Calculated properties

rutile F<sub>2</sub>Zn, uniaxial [100] strain of -0.8%
functional: optB88-vdW
conduction-band effective mass: 0.43 mₑ